First-principles data

We ran r2SCAN on vanadium aluminium carbide in R3m and found that its electronic density of states near the Fermi level (within about 0.2 eV) is 0.528 states/eV per atom and its mean carrier speed at the Fermi energy is 3.327 10⁵ m/s.
When a (10-10) film of Sc₃RhCu₂ intermetallic (about 8 Å thick ({211} on the underlying cubic axes), with Ag for the outermost Cu) is calculated with PBEsol, the electronic density of states near the Fermi level (within about 0.2 eV) is 0.824 states/eV per atom.